Calculated properties

r²SCAN+U run on NiTiO(PO₄) in No. 15 finished: computed band gap = 1.6 eV
hybrid DFT (HSE06) run on Na2CuCdF7 in Imma finished: computed band gap = 3.0 eV
DD-r²SCANH with spin-orbit coupling run on MoO₃ in No. 129 finished: computed band gap = 1.0 eV; vs experiment: MoO3 (Pnma): optical gap = 3.05 eV
DD-RSH-CAM run on KNaCl₂ in No. 141 finished: computed band gap = 9.0 eV
DFT-PBE run on Ti₃B₄ in No. 71 finished: computed band gap = 0.0 eV
DFT (r2SCAN) run on RhGeO₄ in No. 109 finished: computed band gap = 0.0 eV
r²SCANh run on RbLuW₂O₈ in No. 164 finished: computed band gap = 6.0 eV
hybrid DFT (HSE06) run on Mg₃FeH₆ in No. 63 finished: computed band gap = 2.1 eV
hybrid DFT (HSE06) run on Zr₂NbI₆ in No. 2 finished: computed band gap = 0.7 eV
r²SCAN+U run on VOF in Cm finished: computed band gap = 0.6 eV
DFT (r2SCAN) run on OsAu₂Be₃ in No. 123 finished: computed band gap = 0.0 eV
DFT (r2SCAN) run on LaMoN₃ in No. 167, without spin polarization finished: computed band gap = 0.0 eV